Simulation summary

When trigonal ZnCoO2 in P3m1, no. 156 (ferromagnetic (10-10) planes stacked antiferromagnetically) is calculated with PBEsol (remark: doubtful), the density of states within about 0.4 eV of the Fermi level is 0.354 states/eV per atom.